DFT results

compound & symmetry & theory & result \\
\hline
RbLiBaCaH$_6$ & F$\bar{4}$3m & r²SCAN & energy above the lowest-energy combination of other phases 77 meV/atom \\
Pd2PtCu4 & R-3m & r²SCAN & energy above the lowest-energy combination of other phases 73 meV/atom \\
Na$_8$Ti$_8$S$_{31}$ & P1 & r2SCAN+rVV10 & energy above the lowest-energy combination of other phases 23 meV/atom \\
Ca$_{15}$Ge$_8$SiO$_{32}$ & P1 & r²SCAN & energy above the lowest-energy combination of other phases 30 meV/atom \\
Ni$_2$GeSb & Pmmn & r²SCAN & energy above the lowest-energy combination of other phases 28 meV/atom; DOS at E$_F$ 0.58 per eV per atom \\
Ni$_{11}$Ru$_{11}$Al$_{20}$Te$_2$ & P$\bar{4}$m2 & r²SCAN & energy above the lowest-energy combination of other phases 37 meV/atom; DOS at E$_F$ 0.24 per eV per atom \\
LiMn$_2$FeO$_6$ & C2/m & r2SCAN+U & energy above the lowest-energy combination of other phases 68 meV/atom \\
Cs$_2$Sn$_2$S$_3$ & C2/c & r2SCAN+rVV10 & energy above the lowest-energy combination of other phases 57 meV/atom \\
GdGaAl22Ge6O48 & P1 & r²SCAN & energy above the lowest-energy combination of other phases 36 meV/atom \\
Mn$_5$Ga$_2$N & Cmmm & r²SCAN & energy above the lowest-energy combination of other phases 29 meV/atom; DOS at E$_F$ 0.35 per eV per atom \\
Co$_9$Ga$_8$Sn$_2$ & P4/mmm & r²SCAN & energy above the lowest-energy combination of other phases 45 meV/atom; DOS at E$_F$ 0.30 per eV per atom \\
ScCoSi & P4/nmm & r²SCAN & energy above the lowest-energy combination of other phases 40 meV/atom; DOS at E$_F$ 0.52 per eV per atom \\